Simulation summary

According to DFT (LDA), GaP (gallium phosphide) (space group R-3m) has a minimum optical phonon frequency ω_min at the Γ point (imaginary modes negative) of 73.59 cm-1.
At the DFT (r2SCAN) level, a freestanding sheet of CuO (cupric oxide) shows a work function Φ of 4.83 eV.
At the PET-OMat-S (machine-learned potential) level, IrCoRuSi6 (space group Imm2) shows an atomic volume of 14.3 Å³/atom.
According to DFT (LDA), Cs2IBr (space group Fm-3m) (remark: without LO-TO splitting) has an ω_max(Γ) of 81 cm-1.